Simulation summary

Ca2ZnAl2 (Immm) by DFT (r2SCAN) → principal EFG component V_zz at the Ca site 0.97 ×10²¹ V/m², EFG asymmetry parameter η at the Ca site 0.40, Ca quadrupolar coupling magnitude 0.962 MHz, Ca NQR frequency ν_NQR (highest line) 0.203 MHz, principal EFG component V_zz at the Zn site 4.05 ×10²¹ V/m², EFG asymmetry parameter η at the Zn site 0.21
ScRh6Ir (P4/mmm) by DFT (r2SCAN) → principal EFG component V_zz at the Sc site -0.82 ×10²¹ V/m², EFG asymmetry parameter η at the Sc site 0.00, Sc quadrupolar coupling magnitude 4.36 MHz, Sc NQR frequency ν_NQR (highest line) 0.935 MHz
RhIrP (F-43m) by DFT (r2SCAN) → ε_2^inter(0.5 eV) 22, ε_2^inter(0.75 eV) 14, ε_2^inter(1 eV) 11, ε_2^inter(1.25 eV) 8.8, ε_2^inter(1.5 eV) 8.9, ε_2^inter(2 eV) 13
TiMo2GaC2 (P6_3/mmc) by DFT (r2SCAN) → Ti 3d PDOS at E_F (states/eV/Ti atom) 0.24, Mo 4d PDOS at E_F (states/eV/Mo atom) 1.01, Ga 4s PDOS at E_F (states/eV/Ga atom) 0.007, Ga 4p PDOS at E_F (states/eV/Ga atom) 0.12, C 2p PDOS at E_F (states/eV/C atom) 0.072